With r2SCAN, we obtain for triclinic AgGeSiAs<sub>2</sub>P (P1, No. 1) a density of states within about 0.4 eV of the Fermi energy of 0.156 states/eV per atom, a frequency of the highest optical mode at Γ in the computed cell of 402.5 1/cm and an AgGeSiP<sub>3</sub>–AgGeSiAs<sub>3</sub> mixing energy (Cm endmembers as reference) of 10.34 meV per atom.
Calculations on trigonal WZr<sub>3</sub>Se<sub>4</sub>Te<sub>4</sub> (P3m1, No. 156) with SCAN+rVV10 yield a density of states within about 0.4 eV of the Fermi energy of 0.445 states/eV per atom.